First-principles data

Calculations on an O atom (bonded to 3 In; to 4 In without the defect; 2.93 Å from the defect) at an O vacancy (charge 0; the missing O was bonded to 3 In; nearest metals In at 1.9 Å, In at 2.0 Å, In at 3.0 Å, Zn at 3.3 Å and In at 3.6 Å) in low-density non-crystalline InGaZnO<sub>4</sub> (mass density 4.75 g/cm³) with r²SCAN (remark: not checked against measurements; a learned potential made the glass; with the core hole its sign may differ) yield an initial-state O 1s binding-energy shift (relative to its element's mean in the defect-free film) of 0.03 eV and an initial-state O 1s binding-energy shift (relative to the same atom without the defect) of -0.09 eV.
Calculations on the F–H complex (F<sub>O</sub>–H<sub>i</sub>) in α-quartz silicon(IV) oxide (charge 0, C1 symmetry, local vibrational mode: the 2nd highest of 4, a bend or wag of H across its bond to Si, in a phonon gap) with RPBE at r2SCAN's lattice (remark: its lab check passed, but had no case like this) yield a harmonic wavenumber of 932 cm-1.